{"formula": "face-centered cubic lithium", "case": "(001) top surface, current along [110], single crystal with fully diffuse surfaces", "xc": "r²SCAN + a Boltzmann size-effect model", "remark": "not checked against measurements", "295 K resistivity of a square nanowire, 5 nm × 5 nm cross-section [μΩ·cm]": 26.5, "295 K resistivity of a square nanowire, 10 nm × 10 nm cross-section [μΩ·cm]": 17.8, "295 K resistivity of a square nanowire, 20 nm × 20 nm cross-section [μΩ·cm]": 13.3}
{"formula": "B2 CuSc", "sg": "Pm3̄m, cubic", "case": "(110) top surface, current along [001], single crystal with fully diffuse surfaces", "xc": "r²SCAN + a Boltzmann size-effect model", "remark": "not checked against measurements; its bulk resistivity comes from a calculation that missed its lab check", "295 K resistivity of a square nanowire, 5 nm × 5 nm cross-section [μΩ·cm]": 33.0, "295 K resistivity of a square nanowire, 10 nm × 10 nm cross-section [μΩ·cm]": 27.9, "295 K resistivity of a square nanowire, 20 nm × 20 nm cross-section [μΩ·cm]": 25.2}